Calculated properties

HSE06 gives a defect pair of F on the O site and La on the Hf site in monoclinic HfO2 (charge +1, spin 1/2, on the O site with 3 Hf at a mean 2.08 Å, about C1 symmetry, nucleus: Hf with 7 O at 2.01 to 2.32 Å, 2.11 Å from the atom with the most spin) (remark: the isotropic part lacks core polarization) a hafnium-177 hyperfine interaction tensor eigenvalue closest to zero of -22.1 MHz, an intermediate-magnitude principal value of the ¹⁷⁷Hf hyperfine tensor of -24.5 MHz and a ¹⁷⁷Hf A-tensor eigenvalue of largest magnitude of -26.8 MHz.